First-principles data

We ran TASK on r2SCAN+rVV10 geometries on a shorted capacitor of polar (Pca21) Hf0.5Zr0.5O2 (111) between Ru(0001) electrodes (6 cation planes thick, ordered alloy, hcp Ru strained to fit the film, abrupt single-domain model, polarization counted from cubic fluorite, with Al in place of the metal of the electrode's first plane at its top interface) (remark: not checked against measurements) and found that its difference between the polarities in the two interfaces' mean electron barrier (polarized up minus down) is -0.05 eV.